With rev-vdW-DF2, we obtain for the reaction Ru(dmpd)* → Ru* + dmpd* on Ru(10-11) (dmpd: 2,4-dimethylpentadienyl) (remark: this method puts whole depositions too far uphill) a reaction energy with each species adsorbed separately of -0.09 eV.